gas-phase dissociative ionization e⁻ + ZrCl4(NCMe) → ZrCl3(NCMe)⁺ + Cl + 2 e⁻, NCMe: acetonitrile / r²SCAN-D4//ωB97X-D3(BJ) (remark: not checked against measurements) / 0 K thermochemical threshold energy: 10.52 eV
InGaZnO₄ in a low-density amorphous state at 5.53 g/cm³, In atom (bonded to 5 O; to 6 O without the defect; 2.51 Å from the defect) at an O vacancy holding one H (charge +1; as H on metal; the missing O was bonded to 4 In; nearest metals In at 2.2 Å, In at 2.3 Å, In at 2.5 Å, In at 2.5 Å and Ga at 3.5 Å) / r2SCAN (remark: not checked against measurements; a learned potential made the glass; without the cell's charged background, about 0.2 eV higher per unit of positive charge; with the core hole its sign may differ) / ΔE_B(In 1s, initial state) with respect to the pristine-film In average: 0.19 eV / In 1s binding energy shift in the initial-state approximation, relative to the same atom without the defect: 0.27 eV
*CH₃CH₂CH → *CH₃CH₂C + *H over Pt(111) / rev-vdW-DF2 (remark: not checked against measurements) / Δ_rE for separately adsorbed species: -0.80 eV
polar HfO₂ with Pca2_1 symmetry in bulk form, free of mechanical stress / r²SCAN+rVV10 (remark: not checked against measurements) / spontaneous polarization normal to (111) (counted from cubic fluorite): 32.0 μC/cm²